Fe$_2$N$_3$NaSr$_2$ (#9) was studied in r2SCAN, where its maximum atom-resolved spin moment equals 2.727 μB.
Within PBEsol+DMFT, L12 Ir$_3$Ti (at 2 GPa) is found to have a highest long-lived on-site d-electron moment in the paramagnetic (PM) phase of 0.039 μB, an instantaneous d-shell moment (maximum over sites) of 1.566 μB and a quasiparticle mass enhancement of 1.015.
BaBiNaS$_3$ (#11) was studied in PBEsol, where its cell volume per atom equals 26.0 Å3/atom.
Within PBEsol, NbTi$_5$ (#38) (-3% uniaxial strain along [001]) is found to have a cell volume per atom of 16.6 Å3/atom.
Cd$_4$HfO$_8$Si (#10) was studied in MACE-MPA-0 (machine-learned potential), where its isotropic shear modulus μ (Hill approximation) equals 46.58 GPa, its E$_{VRH}$ equals 125.7 GPa, its VRH Poisson's ratio equals 0.349, its aggregate compressional wave velocity V$_P$ equals 5.185 km/s, its aggregate shear-wave velocity V$_S$ equals 2.498 km/s and its θ$_D$ from elastic constants equals 360.6 K.
Within PET-OMat-S (machine-learned potential), GeP$_4$Pb$_2$Si (#82) is found to have an elastic stiffness constant C$_{11}$ of 109.1 GPa, an elastic stiffness constant C$_{12}$ of 58.89 GPa, an elastic stiffness constant C$_{13}$ of 39.15 GPa, an elastic stiffness constant C$_{33}$ of 39.23 GPa and an elastic stiffness constant C$_{44}$ of 16.89 GPa.
As$_3$Sc$_2$Ti (#139) was studied in SCAN+rVV10, where its formation enthalpy equals -1.32 eV/atom.
CuGaPd$_2$ (#123) was studied in WC (remark: without LO-TO splitting), where its ω$_{max}$(Γ) equals 228 cm⁻¹.
Au$_4$Si (#121) was studied in r2SCAN+rVV10 (remark: doubtful: it includes the strain energy of another functional's geometry), where its formation enthalpy equals -0.01 eV/atom.
TlNO$_2$ (thallous nitrite) (#152) (+2.4% biaxial strain in the (0001) plane) was studied in r2SCAN, where its theoretical lowest direct bandgap equals 2.003 eV.
Within PBEsol, HgPbSe$_2$ (#166) is found to have a mean density of states in a window of roughly ±0.2 eV centred on E$_F$ of 0.212 states/eV per atom, an average Fermi velocity of 4.812 10⁵ m/s and a total energy with respect to the P3m1 structure of 19.04 meV/atom.
Within OFR2, Co$_5$Fe (#65) is found to have a mean density of states in a window of roughly ±0.2 eV centred on E$_F$ of 0.853 states/eV per atom, a spin polarization near E$_F$ of -67.14 % and a maximum atom-resolved spin moment of 2.728 μB.
Within PBEsol, Ir$_3$MoPt$_4$ (#139) is found to have a cell volume per atom of 14.6 Å3/atom.
AgCo$_2$Ge$_4$ (#166) was studied in LAK (remark: doubtful: it includes the strain energy of another functional's geometry), where its formation enthalpy equals 0.21 eV/atom.
O$_6$RbSbV$_2$ (#121) (at 9 GPa) was studied in r2SCAN, where its theoretical band-gap energy equals 0.00 eV.
Within HSE06, MoNi$_2$Ti$_4$W (#123) is found to have a mean density of states in a window of roughly ±0.2 eV centred on E$_F$ of 0.592 states/eV per atom.